We ran PBEsol on ordered LaCr2Si0.5Ge1.5C in I4mm (remark: doubtful: the cell and its end members may not have kept one structure) and found that its mixing enthalpy with respect to P4/mmm LaCr2Si2C and P4/mmm LaCr2Ge2C is 0.032 meV/atom. We ran LDA on LaCr2SiGeC in P4mm (remark: doubtful: it includes the strain energy of another functional's geometry) and found that its mixing enthalpy with respect to P4/mmm LaCr2Si2C and P4/mmm LaCr2Ge2C is 18.64 meV/atom. When ordered LaCr2Si1.5Ge0.5C in I4mm is calculated with rev-vdW-DF2 (remark: doubtful: it includes the strain energy of another functional's geometry), the mixing enthalpy with respect to P4/mmm LaCr2Si2C and P4/mmm LaCr2Ge2C is 15.47 meV/atom.